{"formula": "Ni3CoSi8", "sg": "P4/mmm, No. 123", "xc": "PBEsol", "electronic DOS in a window of about ±0.4 eV centered on the Fermi energy [states/eV per atom]": 0.184}